Computed values

GaN: GaN with 1 C, 1 O and 1 H added, and 2 Ga and 1 N removed, structure 49df2c / our DFT code (PBEsol) / energy from the start -14.94 eV
hexagonal 4H-SiC with Al at a doping level of 10^19.2 cm⁻³ (growth conditions: 1525 °C, anion share 0.8) / VASP (PBEsol with hybrid band edges) / log10 of the holes per cm³ 16.76 / acceptor level 0.354 eV / log10 of the compensating charge per cm³ 16.32 / supersaturation -0.0377 eV